{"compound": "Y2Pt4InSi3", "space_group": "P-4m2", "method": "DFT-r2SCAN", "plasma frequency [eV]": 4.95, "rms Fermi velocity [×10⁵ m/s]": 5.91, "resistivity times mean free path [×10⁻¹⁶ Ω m²]": 12.2, "lowest plasma frequency [eV]": 4.42, "highest plasma frequency [eV]": 5.19, "resistivity times mean free path along best axis [×10⁻¹⁶ Ω m²]": 11.0}
{"compound": "Sr₃Al₂N₄", "space_group": "#52", "method": "DFT-r2SCAN", "electron density of states mass [m_e]": 0.38, "effective density of conduction states at 300 K [per cm³]": 5.8e+18, "distance to the next conduction band [eV]": 0.64, "hole mass [m_e]": 3.9, "hole density of states mass [m_e]": 7.2, "effective density of valence states at 300 K [per cm³]": 4.8e+20}
{"compound": "ScMg₃Rh₄", "space_group": "#166", "method": "DFT-r2SCAN", "electrons per atom (filled shells, Sc 3d)": 1.8, "band centre from the Fermi level (filled shells, Sc 3d) [eV]": -2.32, "electrons per atom (filled shells, Rh 4d)": 8.7, "band centre from the Fermi level (filled shells, Rh 4d) [eV]": -1.99}
{"compound": "RbK₅Br₆", "space_group": "#12", "method": "r²SCAN with spin–orbit coupling", "r2SCAN gap with the coupling [eV]": 4.95}
{"compound": "FrSbO₃", "space_group": "#148", "method": "r²SCAN+rVV10", "volume [Å³ per atom]": 21.5}
{"compound": "NiFeGaO4", "space_group": "Imma", "method": "DFT-HSE06", "sizes of the largest moments within atomic spheres (Fe) [μB]": 3.83, "sizes of the largest moments within atomic spheres (Ni) [μB]": 1.65}
{"compound": "MgCr₂Se₄", "space_group": "#227", "method": "DFT-r2SCAN", "field gradient's asymmetry (Se)": 0.00}
{"compound": "SrCu₃Si₂", "space_group": "#12", "method": "DFT-r2SCAN", "absorption of a small sphere in water (400 to 700 nm) [μm²/μm³]": 23, "absorption of a small sphere in water (700 to 1350 nm) [μm²/μm³]": 6.3}
{"compound": "MgPtZn₃", "space_group": "#63", "method": "DFT-r2SCAN", "nearest neighbours (Zn–Zn) [Å]": 2.42, "nearest neighbours (Pt–Zn) [Å]": 2.52, "nearest neighbours (Mg–Pt) [Å]": 2.78}
{"compound": "LiHf(CO₃)(PO₄)", "space_group": "#31", "method": "DFT-r2SCAN", "field gradient Vzz (Li) [×10²¹ V/m²]": 0.34, "field gradient's asymmetry (Li)": 0.09, "quadrupole coupling size (Li) [MHz]": 0.333, "highest NQR line (Li) [MHz]": 0.167, "field gradient Vzz (Hf) [×10²¹ V/m²]": -8.23, "field gradient's asymmetry (Hf)": 0.17}
{"compound": "Fe₄Ni₅Pt₄", "space_group": "#87", "method": "DFT-r2SCAN", "volume [Å³ per atom]": 12.7}
{"compound": "La₄AsNSe₂", "space_group": "#10", "method": "r²SCAN+rVV10", "bulk modulus [GPa]": 82}